Calculated properties

Within DFT-r2SCAN, a pair made of a beryllium substitutional on boron and a sulfur substitutional on nitrogen (Be(B)–S(N)) in cubic BN (charge 0, atom: B with 3 N at 1.54 Å and 1 S at 1.77 Å, 1.8 Å from the defect) is found to have a B Bader charge q (ground state) of 2.12 e and a change in B Bader charge relative to the perfect crystal of -0.07 e.